Calculated properties

AlGaSnI6 (R3), +1% uniaxial strain along [1-100], other dimensions held by r2SCAN+D3(BJ) -> calculated direct gap Eg,dir 2.496 eV